First-principles data

| Formula | Space group | System | Theory | Remark | Result |
|---|---|---|---|---|---|
| N,N'-di-tert-butylacetamidine adsorbed on α-cristobalite SiO2(101) with 4.9 single silanols per nm² | - | coverage 0.61 per nm², intact | RPBE-D3//r2SCAN+rVV10 | the same calculation in r2SCAN+rVV10 missed its lab check | adsorption energy (negative if bound) -1.14 eV |
| Pca2₁ Hf0.5Zr0.5O2 with 6.25% Ge on the cation sites | - | (001) film at +1% biaxial strain, one quasi-random Hf15Zr15Ge2O64 cell, lowest unconstrained path found for polarization reversal in 32 formula units | HSE06 on r2SCAN+rVV10 geometries | - | calculated band gap (at the transition state) 5.59 eV |
| Mg/Ti co-substituted wurtzite AlN with cation-site fractions of 16.7% Mg and 16.7% Ti | - | (0001) film at 0% biaxial strain, one quasi-random Al32Mg8Ti8N48 cell | r2SCAN meta-GGA | the same calculation in r2SCAN+rVV10 missed its lab check | electromechanical coupling kt² 10.9 % |
| gas-phase dissociation GaMe2(O2CH) → GaMe(O2CH) + CH3 | - | - | r2SCAN-D4//ωB97X-D3(BJ) | not checked against measurements | bond dissociation energy at 0 K 3.08 eV |
| cyclo[C(CCH2)CCHCHCH]* → cyclo[C(CCH)CCHCHCH]* + H* on Ni/Si-terminated NiSi(111) | - | - | r2SCAN+rVV10//rev-vdW-DF2 | not checked against measurements | reaction energy (each species adsorbed separately) -0.34 eV |
| the reaction CH3CCHC(CH2)O* → CH3CCHCCH2* + O* on Al/Co-terminated CoAl(110) | - | - | rev-vdW-DF2 | this method missed its lab check | activation barrier from the adsorbed reactant 0.54 eV |
| bare Ru(0001) | - | reaction MoO2Cl2 → MoO2Cl* + Cl* at a full inhibitor layer of bis(dimethylamino)dimethylsilane (bound by SiMe2(NMe2)2 → SiC6H17N2* + ½ H2; 1.9 per nm²), 1.57 nm² cell, gas at 10 Pa | transition-state theory on r2SCAN+rVV10 | not checked against measurements; from a constrained structure, not a true saddle; the adsorbed precursor is ionized, so this holds only at about one per cell; the inhibitors move aside, over an unknown barrier; the top may be a constrained point on the way into the layer; with estimated vibrations | log10 of the prefactor of the reaction from the adsorbed state in s⁻¹ (400 °C) 12.2; log10 of the rate constant of the reaction from the adsorbed state in s⁻¹ (400 °C) 9.3 |
| AlN (aluminium nitride) | P63mc | decohesion at a (10-10) layer of interstitial hydrogen atoms, wurtzite structure, 1.62 H per nm² or 1 per 4 primitive cells of the plane, neutral cell, cut between atomic planes 1.79 Å apart, with Al and N outermost on both sides | PBEsol on rescaled r2SCAN geometries | not checked against measurements; may depend on the slab's thickness | change in the relaxed work of separation per H atom (its segregation energy from the crystal to the new surface, negative if it embrittles) -2.95 eV; relative change in the relaxed work of separation (from the pure crystal's) -16.2 %; relaxed work of separation (both faces together) 3.93 J/m² |
| TiSi2 (titanium disilicide) | Fddd | bound C–vacancy pair, with the vacancy on the Ti site,, C next to 4 Si, including the vacancy's formation, C taken from diamond, removed Ti referred to the pure element | r2SCAN meta-GGA | not checked against measurements | solution energy (without zero-point energy) 5.53 eV |
| the gas-phase dissociative ionization e⁻ + SiH2(OH2) → SiH2⁺ + H2O + 2 e⁻ | - | - | B2GP-PLYP-D3(BJ)//ωB97X-D3(BJ) | not checked against measurements | thermochemical threshold energy at 0 K 9.45 eV |
| Mo(110) (clean surface) | - | dicarbonyl(methylcyclopentadienyl)(nitrosyl)molybdenum adsorbed, 1.12 nm² cell | rev-vdW-DF2//r2SCAN+rVV10 | this method missed its lab check on desorption; the adsorbed molecule has a nearly broken bond | molecular adsorption energy (negative if bound) -6.15 eV |
| MoSi2 (moly disilicide) | I4/mmm | freestanding (001) thin film (t = 0.78 nm), 6 atomic layers, both faces Si-terminated and cut 1.29 Å above the next Mo layer, with 9.7 O atoms/nm² adsorbed in an ordered layer on the top face, 300 K, current along [010], by projection on atomic spheres | r2SCAN meta-GGA | partly reconstructed from the ideal cut | share of the ballistic conductance (layer 6 from the top, Si) 13.7 % |
| non-crystalline In–Ga–Zn oxide with [In]:[Ga]:[Zn] = 2:2:1 | - | O atom (bonded to 2 In and 2 Zn; 3.12 Å from the defect) at interstitial H (charge -1; as H on metal; nearest metals In at 1.8 Å, Ga at 1.9 Å, Zn at 3.3 Å, In at 3.4 Å and In at 3.4 Å) | r2SCAN meta-GGA | such values missed their lab check; a learned potential made the glass; usually not the lowest form at this charge; includes a lasting rearrangement of the glass | quadrupole coupling C_Q of ¹⁷O 2.28 MHz; field-gradient asymmetry η 0.78 |
| monoclinic HfO2 | P21/c | interstitial Hf, net spin 1 μB at charge +1 and 0 μB at charge 0, in a metastable form at charge +1 | DD-r2SCAN | such values missed their lab check | relaxation energy (charge +1, from the geometry of charge 0) 0.80 eV; Huang Rhys factor (charge +1, from the geometry of charge 0) 28; effective phonon energy (charge +1, along the +1/0 configuration coordinate) 21 meV; relaxation energy (charge 0, from the geometry of charge +1) 0.74 eV; Huang Rhys factor (charge 0, from the geometry of charge +1) 25; effective phonon energy (charge 0, along the +1/0 configuration coordinate) 21 meV |
| 3C-SiC | F-43m | vacancy of C, 3C polytype, charge +1, spin 1/2, about Cs symmetry, nucleus: Si with 3 C at 1.86 to 1.90 Å, with the most spin | DD-PBE0 on HSE06 geometries | the isotropic part lacks core polarization | isotropic ²⁹Si hyperfine coupling a -125 MHz; axial ²⁹Si hyperfine coupling b (A∥ = a + 2b) -17.9 MHz |
| Al substituting for Ga together with added F near the amorphous SiO2/amorphous InGaZnO4 interface (structural model 2) | - | 4.1 Å into the amorphous InGaZnO4 from interface 1 | HISS | one site in one model; shallow levels aren't counted; includes a wider rearrangement of the stack | stable charge with the Fermi level at the VBM of amorphous InGaZnO4 1 e; stable charge with the Fermi level at the CBM of amorphous InGaZnO4 -1 e |
| breaking of the Si–C bond in Si(OH)3-CH2SiH3 (model cluster for SiC or SiCO) by aqueous HF | - | 3 further explicit waters, etchant at 1 mol/L, dissociative path | ωB97M-V/SMD//B3LYP-D4 | this method missed its lab check | electronic energy of the reactant complex relative to the separated reactants -34.5 kJ/mol; electronic energy of the first transition state relative to the separated reactants (H transfer) 101.7 kJ/mol; electronic energy of the first intermediate relative to the separated reactants (with the bond whole) 98.8 kJ/mol; electronic energy of the second transition state relative to the separated reactants (Si-C breaks and H transfer) 116.9 kJ/mol; electronic energy of the second intermediate relative to the separated reactants (with the bond broken and nothing in its place) 67.7 kJ/mol; electronic energy of the product complex relative to the separated reactants -135.2 kJ/mol |
| amorphous In-Ga-Zn oxide (In:Ga:Zn = 4:2:3) | - | In atom (bonded to 5 O and 1 H; to 5 O without the defect; 1.87 Å from the defect) at interstitial H (charge -1; as H on metal; nearest metals Zn at 1.8 Å, In at 1.9 Å, Zn at 3.0 Å, Zn at 3.1 Å and In at 3.2 Å) | r2SCAN meta-GGA | such values missed their lab check, which had only other elements; a learned potential made the glass; usually not the lowest form at this charge | quadrupole coupling C_Q of ¹¹⁵In 113 MHz; field-gradient asymmetry η 0.72 |
| gas-phase negative ion formation via e⁻ + WOCl4(C2H4) → WCl4(C2H4) + O⁻ | - | - | PBE0-D3(BJ)//ωB97X-D3(BJ) | not checked against measurements; a ground state's spin is unsure | thermochemical threshold energy at 0 K 4.18 eV |
| diamond cubic elemental silicon | Fd-3m | Co on a lattice site, net spin 2 μB at charge -1 and 3 μB at charge -2 | r2SCAN meta-GGA | one charge would lose its carrier to a band; such energies were too low in their lab check | vertical emission energy if radiative (hole capture at charge -2) 0.76 eV |
| pair of neutral Sc and Re atoms in vacuum | - | lowest electronic state found, spin-unrestricted | scalar-relativistic r2SCAN | - | expectation value of S² (0.3 Å apart) 2.02; expectation value of S² (0.35 Å apart) 0.00; expectation value of S² (0.4 Å apart) 0.00; expectation value of S² (0.45 Å apart) 0.00; expectation value of S² (0.5 Å apart) 0.00; expectation value of S² (0.6 Å apart) 0.00 |
| NaAuSn | Pnma | r2SCAN structure, axes b < a < c | LAK | - | mean Fermi velocity 8.29 ×10⁵ m/s |
| O segregated to the coincidence interface between Mo(110) and TiN(001) | - | one solute atom per 0.84 nm², matched at 12:10 surface cells, rotated by 26.2°, TiN strained by -1.9% and -4.1% | RPBE | the same calculation in r2SCAN missed its lab check; an idealized interface, with no sites tried inside the TiN; the fracture surfaces are metastable | Rice-Wang change in the work of separation per solute atom (negative if embrittling) (solute on the Mo fracture surface) -1.89 eV |
| HfI4 on the bare CoSi2(111) surface, terminated by a complete Si-Co-Si trilayer | - | coverage 0.91 per nm², reacted: split into HfI3 (on Co and Si) and I (on Co and Si), 1 Hf-I bond opened | vdW-DF2 | not checked against measurements; other products may be lower | reactive adsorption energy from the gas (negative if exothermic) -0.74 eV |